{"formula": "ClF3Ge2", "sg": "P212121", "xc": "r2SCAN", "formation energy [eV/atom]": -1.85}
{"formula": "O2Si", "sg": "P3121", "xc": "diffusion Monte Carlo on cohesion (with LDA's fixed nodes)", "cohesive energy by diffusion Monte Carlo [eV per atom]": 6.49, "experimental value": "cohesive energy 6.41 eV per atom (α-quartz)"}
{"formula": "Co6Ge2Mn3P", "sg": "P-3m1", "xc": "r2SCAN", "calculated band gap [eV]": 0.00}
{"formula": "Ni2In4O9", "sg": "Cmcm", "xc": "r2SCAN+U", "magnetic moment [μB/atom]": 0.00}
{"formula": "FLiMnMoO4", "sg": "C2/c", "xc": "HSE06", "calculated least direct gap [eV]": 3.75, "calculated band gap with spin-orbit coupling [eV]": 3.71}
{"formula": "Ca6F24Pd5Rh", "sg": "P-1", "xc": "HSE06", "calculated least direct gap [eV]": 2.67, "density [g/cm³]": 4.39, "energy above competing phases [meV/atom]": 38}
{"formula": "F6FeO6Ta3", "sg": "R-3", "xc": "r2SCAN+U+rVV10", "density [g/cm³]": 6.19}
{"formula": "BeCN2", "sg": "P63cm", "xc": "AFQMC on cohesion (against r2SCAN)", "correction by AFQMC to the cohesive energy [eV per atom]": -0.09}
{"formula": "Mn2PtRh (011) surface", "sg": "Pmmm", "xc": "r2SCAN", "work function [eV]": 4.25}
{"formula": "B16Fe5N16NiS6", "sg": "C2", "xc": "r2SCAN", "density [g/cm³]": 2.73, "energy above competing phases [meV/atom]": 21, "cohesive energy [eV/atom]": 6.16, "states at Fermi level [per eV per atom]": 0.06}
{"formula": "C5Ca2Co5Y3", "sg": "Pmmm", "xc": "r2SCAN", "magnetic moment [μB/atom]": 0.00}
{"formula": "BeCu2O3", "sg": "P-4m2", "xc": "r2SCAN+U", "density [g/cm³]": 5.43, "energy above competing phases [meV/atom]": 28}
{"formula": "perovskite CoO3Sr", "case": "double counting: following, bands: r2scan, kelvin: 600", "xc": "r2SCAN+DMFT at 600 K, paramagnetic", "paramagnet's gap by DMFT [eV]": 0.0, "lasting local moment by DMFT [μB]": 0.91, "instantaneous local moment by DMFT [μB]": 1.55}
{"formula": "OTeZn2", "sg": "P-4m2", "xc": "r2SCAN+rVV10", "volume [Å³/atom]": 18.5}
{"formula": "O2Zr3", "sg": "Cmc21", "xc": "r2SCAN", "density [g/cm³]": 6.89, "energy above competing phases [meV/atom]": 13, "cohesive energy [eV/atom]": 6.89, "states at Fermi level [per eV per atom]": 0.27}
{"formula": "YbS2", "sg": "Pa-3", "xc": "HSE06", "calculated band gap [eV]": 1.77}
{"formula": "Ni2InAlO5", "sg": "C2/m", "xc": "r2SCAN+U", "remark": "the magnetic order is undecided", "largest atomic moment [μB]": 1.69, "magnetisation [T]": 0.12, "lead of parallel spins over the best other order [meV per magnetic atom]": -45}
{"formula": "B2F10O24P8Zr3 (100) surface", "sg": "P-1", "xc": "r2SCAN+rVV10", "surface energy [J/m2]": 0.09}
{"formula": "AuInZn2", "sg": "Pmmn", "xc": "r2SCAN+rVV10", "magnetic moment [μB/atom]": 0.00}
{"formula": "ordered W4.75Mo0.25Si", "sg": "P4mm", "xc": "r2SCAN", "bulk modulus [GPa]": 298}
{"formula": "CsLiFe2Se4", "sg": "Pma2", "xc": "r2SCAN", "volume [Å³/atom]": 30.4}
{"formula": "CaFe2O4", "sg": "P21", "xc": "r2SCAN+U", "largest atomic moment [μB]": 3.69, "magnetisation [T]": 0.00, "lead of parallel spins over the best other order [meV per magnetic atom]": -266, "experimental value": "CaFe2O4 (Pnma): ordered moment 4 μB (for Fe, 4.2 K)"}
{"formula": "Ti4CoNi", "sg": "F-43m", "xc": "r2SCAN", "formation energy [eV/atom]": -0.26}
{"formula": "Fe6Nb2Sn3Ti", "sg": "Immm", "case": "double counting: fixed, bands: pbesol, kelvin: 600", "xc": "PBEsol+DMFT at 600 K with a fixed double counting", "magnetic ions' share of the states at the poorer edge of the gap by DMFT, taken as 0 if there is no gap or a wide band sets it [%]": 0.00}
{"formula": "La2PtBiSb", "sg": "P3m1", "xc": "r2SCAN+D4", "formation energy [eV/atom]": -1.27}
{"formula": "MgP2Zn2", "sg": "P-3m1", "xc": "LAK", "volume [Å³/atom]": 17.7}
{"formula": "K2Mo3Na2O12V", "sg": "P4mm", "xc": "r2SCAN", "density [g/cm³]": 4.72, "energy above competing phases [meV/atom]": 46, "cohesive energy [eV/atom]": 5.23, "states at Fermi level [per eV per atom]": 0.18}
{"formula": "NbVAsP", "sg": "P21/m", "xc": "r2SCAN", "bulk modulus [GPa]": 126}
{"formula": "Bi2CMg5", "sg": "P4/mmm", "xc": "r2SCAN+rVV10", "formation energy [eV/atom]": -0.05}
{"formula": "Li4N4OTc2", "sg": "Pmma", "xc": "HSE06", "calculated band gap [eV]": 1.05}
{"formula": "Mn3O4Sr", "sg": "P4/mmm", "xc": "r2SCAN+U", "formation energy [eV/atom]": -2.02}
{"formula": "AlCuSn2", "sg": "P21", "xc": "r2SCAN", "formation energy [eV/atom]": -0.06}